Computed values

Zr₃Mo₃Bi₂ [R32, rhombohedral], V_Bi[0], 32-atom simulation cell, with respect to the elemental phases | PET-OMat-S (machine-learned potential) | formation energy: 2.2 eV
SnPbSe₂ [P4/mmm, tetragonal] | AM05 | energy of mixing from PbSe and SnSe in the Fm-3m structure: 7.742 meV/atom
WGeSi [C2/m, monoclinic] | DFT-r2SCAN | computed band gap: 0.0 eV
ZrTiO4 [Pmma], (100) surface, 9.7 Å film | PW91 | ionization energy: 6.5 eV
MgPtO₂ [R3̄m, rhombohedral] | MACE-MPA-0 (machine-learned potential) | elastic constant C44: 47.34 GPa
Hf₂Sn₆PS₁₅ [C2/m, monoclinic], middle pair | r2SCAN+D3(BJ) | net spin moment of the cell: 2 μB | largest spin moment on one atom: 0.384 μB
IrPtGe₂ [Pmn2₁, orthorhombic], (100) surface, 9.1 Å thick | DFT-r2SCAN | density of states within about 0.2 eV of the Fermi level: 0.455 states/eV per atom
greenockite (CdS), (101̄0) surface, 7.3 Å thick | HSE06@PBE | electron affinity: 4.2 eV; vs experimental value: CdS (P63mc): electron affinity 4.5 eV (n-type)
HfTi₃O₈ [C222, orthorhombic] | DFT-PBEsol | mean distance from Hf to its 6 nearest neighbours: 2.047 Å
KNaNiF₆ [F4̄3m, cubic] | DFT-r2SCAN | computed band gap: 2.3 eV
CaMnO₃ [Pnma, orthorhombic], (100) surface, 5.3 Å thick | LAK (remark: not the ground state) | magnetic moment: 0.6 μB per atom
PdAu [Pm3̄m, cubic] | DFT-PBE | volume: 17 Å³ per atom
SnGe₃S₂Se₂ [Pm, monoclinic], Ge_Se[0] (site 1 of 3), 32-atom simulation cell, with respect to the elemental phases | r2SCAN+rVV10 | formation energy: 2.4 eV
Mg2SSe [R-3m], (11-20) surface, 3.8 Å film | DFT-PBE | electron affinity: 3.4 eV
Ge [I41/amd], neutral Ge vacancy, under +1% of biaxial strain in the (001) plane, 32-atom cell | DFT-PBEsol | mean outward shift of the defect site's first shell of neighbours: -0.368 Å | largest shift of a host atom: 0.374 Å
MnFe2Co [P4mm], (110) surface, 4.0 Å film | DFT-r2SCAN | magnetic moment: 2.9 μB per atom